elpasolite Rb2NaAlF6 in Fm-3m
functional: r2SCAN
net magnetization: 0.0 μB per atom

cobalt phosphoselenide (CoPSe) in Pmn21
functional: r²SCAN+rVV10
net magnetization: 0.0 μB per atom

Sr2LaOsO6 in P21
functional: r2SCAN
net magnetization: 0.0 μB per atom

BaBe2SbAs in P4/mmm
functional: PBE
net magnetization: 0.0 μB per atom

CoTeSe in P21/c
functional: r2SCAN
net magnetization: 0.3 μB per atom

Mn2Pt in I4/mmm
functional: r2SCAN
net magnetization: 0.0 μB per atom

La2MgRu3 in P63/mmc
functional: r2SCAN
remark: the magnetic order is undecided
net magnetization: 0.0 μB per atom

Mg4Zr5Zn in P4/mmm
functional: r2SCAN
net magnetization: 0.1 μB per atom